crystal  symmetry  case  functional  work function φ [eV]
TiMo8  I4/mmm  (110) surface, 13.3 Å film  HSE  4.58
Ta5Nb4Pt  -  (110) film, about 9 Å thick ({110} on the underlying cubic axes), with V for the outermost Nb  r²SCAN  4.58